SevenNet-0 (machine-learned potential) predicts that a neutral La-site vacancy (V_La) (site 2 of 2) in La6CO5 [C2/m, monoclinic] (36-atom cell, from the pure elements) has an E_f of 1.46 eV.
HSE06+D3(BJ) gives a neutral Te-site vacancy (V_Te) (next to 1 Bi and 5 Sb) in BiSb5Se6Te3 [P1, triclinic] (30-atom cell, from the pure elements) (remark: doubtful: it includes the strain energy of another functional's geometry) an E_f of 1.76 eV.
HSE06 gives neutral interstitial C (C_i) in TaNbC2 [P-6m2, hexagonal] (32-atom cell, from the pure elements) (remark: doubtful: it includes the strain energy of another functional's geometry) an E_f of 3.09 eV.
MACE-MPA-0 (machine-learned potential) predicts that a neutral Sn-site vacancy (V_Sn) in Mg3CdSn2O8 [C2/m, monoclinic] (28-atom cell, from the pure elements) has an E_f of 9.32 eV.
r2SCAN-L predicts that a neutral Mo antisite on the Hf site (Mo_Hf) in ScHfMo4 [F-43m, cubic] (24-atom cell, from the pure elements) (remark: doubtful: it includes the strain energy of another functional's geometry) has an E_f of 1.08 eV.
PET-MAD-S 1.6 (machine-learned potential) gives a neutral Ga vacancy (site 3 of 4) in Ga4Al3P4As3 [Imm2] (28-atom cell, from the pure elements) an E_f of 4.15 eV.
rev-vdW-DF2 gives a neutral S-site vacancy (V_S) in AgAuS [P2_1/m, monoclinic] (36-atom cell, from the pure elements) (remark: doubtful: it includes the strain energy of another functional's geometry) an E_f of 2.16 eV.
PBEsol predicts that a neutral Mn-site vacancy (V_Mn) in MnWN2 [P6_3/mmc, hexagonal] (32-atom cell, from the pure elements) has an E_f of -0.19 eV.
HSE06+D3(BJ) gives a neutral S-site vacancy (V_S) (site 1 of 10) in Hf2Zr2NbS10 [P3m1, trigonal] (45-atom cell, from the pure elements) (remark: doubtful: it includes the strain energy of another functional's geometry) an E_f of 4.30 eV.
LDA predicts that a neutral Hg-site vacancy (V_Hg) in CaHg2 [P6/mmm, hexagonal] (36-atom cell, Hg-rich) (remark: doubtful: it includes the strain energy of another functional's geometry) has an E_f of 1.53 eV.
HSE06 predicts that a neutral Li interstitial in PtInF6 [P-1] (32-atom cell, from the pure elements) (remark: doubtful: it includes the strain energy of another functional's geometry) has an E_f of -4.11 eV.
PBEsol predicts that a neutral Pb vacancy (site 1 of 2) in SrPb2Ti3O9 [Pm] (30-atom cell, from the pure elements) has an E_f of 4.04 eV.
mBEEF predicts that a neutral Fe antisite on the Ti site (Fe_Ti) (13-fold site) in Ti3Fe2Al [P4/mmm, tetragonal] (24-atom cell, from the pure elements) (remark: doubtful: it includes the strain energy of another functional's geometry) has an E_f of 0.37 eV.
HSE06 gives a neutral Te antisite on the Ti site (Te_Ti) in TlCuTiTe3 [P-1, triclinic] (36-atom cell, from the pure elements) (remark: doubtful: it includes the strain energy of another functional's geometry) an E_f of 3.14 eV.
r2SCAN gives a neutral Ir-on-Co antisite in IrCoGa2 [Fm-3m] (32-atom cell, from the pure elements) an E_f of -0.36 eV.
HSE06 gives neutral interstitial Mg (Mg_i) in Mg3AuN [Pm-3m, cubic] (40-atom cell, from the pure elements) (remark: doubtful: it includes the strain energy of another functional's geometry) an E_f of 2.88 eV.
r2SCAN gives a neutral Cu vacancy in YbCuSb [P63/mmc] (24-atom cell, from the pure elements) (remark: doubtful) an E_f of -0.27 eV.
SevenNet-l3i5 (machine-learned potential) gives a neutral H interstitial in Au4Al [I4/m] (25-atom cell, Au-rich) an E_f of 0.61 eV.
PBEsol predicts that a neutral Al-site vacancy (V_Al) (next to 1 As and 3 Sb) in In3Al3As2Sb4 [Cm, monoclinic] (36-atom cell, from the pure elements) (remark: doubtful: it relaxed to a cell whose proportions differ from the given one's by over 8%) has an E_f of 1.36 eV.
SevenNet-l3i5 (machine-learned potential) predicts that a neutral Zn-on-Co antisite in SrCoZnP [P4/nmm] (32-atom cell, from the pure elements) has an E_f of 0.74 eV.
SOGGA gives a neutral Sn antisite on the La site (Sn_La) (next to 1 P, 2 Sn and 3 Te) in La4SnPTe2 [P2/m, monoclinic] (32-atom cell, from the pure elements) (remark: doubtful: it includes the strain energy of another functional's geometry) an E_f of 2.52 eV.
PBEsol predicts that neutral interstitial Br (Br_i) in CsI2Br [Pnma, orthorhombic] (32-atom cell, from the pure elements) (remark: doubtful: the cell, or its vacuum, may be too small for this result) has an E_f of 0.05 eV.
HSE06 gives a neutral Al antisite on the N site (Al_N) in Y9Al3N2 [P-3m1, trigonal] (28-atom cell, from the pure elements) (remark: doubtful: it includes the strain energy of another functional's geometry) an E_f of 7.23 eV.
r2SCAN gives a neutral Cd-site vacancy (V_Cd) (site 1 of 4) in Cd4Zn3S4Se3 [R3m, rhombohedral] (42-atom cell, from the pure elements) an E_f of 4.14 eV.